Computed values

NbLiTeO6 (space group R3), (02-21)-oriented surface by DFT-r2SCAN -> surface energy per unit area 1.21 J/m^2
HfTiW4 (space group F-43m), (100) surface by DFT-r2SCAN -> surface energy per unit area 3.32 J/m^2
RhNi3Sc4 (space group Pmmm), (112)-oriented surface, NM calculation by DFT-r2SCAN -> surface energy per unit area 1.49 J/m^2
B27 TiSi, (211)-oriented surface by DFT-PBEsol -> surface energy per unit area 2.02 J/m^2
CoMo11Si24 (space group P1), (1-10)-oriented surface by DFT-r2SCAN -> surface energy per unit area 1.77 J/m^2
AlTa3C2 (space group P63/mmc), (10-10)-oriented surface by DFT-r2SCAN -> surface energy per unit area 2.28 J/m^2
GaNb3 (space group P42/n), (130)-oriented surface by r2SCAN+rVV10 -> surface energy per unit area 2.44 J/m^2
Ag2BeSnS4 (space group I-4), (100) surface by DFT-r2SCAN -> surface energy per unit area 0.58 J/m^2
Pb2GaSb (space group I-42d), (001)-oriented surface by r2SCAN+rVV10 -> surface energy per unit area 0.61 J/m^2
AuRhNb6 (space group Pm-3), (110)-oriented surface by DFT-r2SCAN -> surface energy per unit area 2.71 J/m^2
Ba3SeO6 (space group C2/m), (201)-oriented surface by r2SCAN+rVV10 -> surface energy per unit area 0.87 J/m^2
CaZn31O16Se16 (space group C2), (210) surface by DFT-r2SCAN -> surface energy per unit area 0.55 J/m^2
NbGe2 (space group P6222), (0001) surface by DFT-r2SCAN -> surface energy per unit area 1.86 J/m^2
Th3OsTe2 (space group C2/m), (021) surface by r2SCAN+rVV10 -> surface energy per unit area 1.12 J/m^2
Sr(OH)2 (space group Pnma), (001) surface by r2SCAN+rVV10 -> surface energy per unit area 0.54 J/m^2
Hf2ZnN (space group Cmcm), (041) surface by DFT-r2SCAN -> surface energy per unit area 2.06 J/m^2